{"compound": "orthorhombic ordered Ga0.25Al0.75Sb", "space_group": "#25", "method": "PBEsol", "electronic density of states near the Fermi level (within about 0.2 eV) [states/eV per atom]": 0.548}
{"compound": "cubic BiTiO3", "space_group": "#221", "system": "at 2 GPa", "method": "r²SCAN", "electronic density of states near the Fermi level (within about 0.2 eV) [states/eV per atom]": 0.466}
{"compound": "1T-TaSe2", "space_group": "P-3m1", "method": "PBE+D3(BJ)", "electronic density of states near the Fermi level (within about 0.2 eV) [states/eV per atom]": 0.484, "Fermi velocity averaged over the Fermi surface [10⁵ m/s]": 5.712}
{"compound": "cubic Ni2AuGe", "space_group": "#225", "system": "at 3 GPa", "method": "PBEsol", "electronic density of states near the Fermi level (within about 0.2 eV) [states/eV per atom]": 0.554, "Fermi velocity averaged over the Fermi surface [10⁵ m/s]": 6.053}